First-principles data

formula & symmetry & case & functional & result \\
\hline
MgCdZn2O4 & No. 156 & - & DFT (LDA) & electron effective mass 0.17 m_e \\
BaCuRuAs2 & No. 119 & (100) face, 4.1 Å thick & DFT (PBE) & mean distance to the nearest neighbour 2.519 Å; distance between the film's outermost nuclei 3.968 Å; shortest distance between two atoms 2.327 Å \\
Si6C5Ge & No. 1 & neutral Si-on-C antisite defect (Si_C) (site 4 of 5), 24-site supercell, all Δμ = 0 relative to the elemental phases & DFT (PBEsol) & formation energy 3.53 eV \\
Ru3Ni & No. 47 & (110) face, 6.5 Å thick & DFT (PBEsol) & work function 5.16 eV \\